{"formula": "polar o-HfO2 with 3.12% of the cations replaced by Ti", "case": "fully relaxed Hf31TiO64 supercell, one special quasi-random structure", "xc": "r²SCAN+rVV10", "density [g/cm^3]": 10.400, "effective polar phonon frequency [cm⁻¹]": 306}
{"formula": "HfO2:Ca (3.12 cat%) in the monoclinic P21/c phase with compensating V_O on 1.56% of sites", "case": "film constrained in plane to the (001) net of the polar phase, biaxially strained by -2%, own lowest-energy orientation, alloy modeled by one Hf31CaO63 SQS", "xc": "r²SCAN+rVV10", "density [g/cm^3]": 10.224, "effective polar phonon frequency [cm⁻¹]": 362}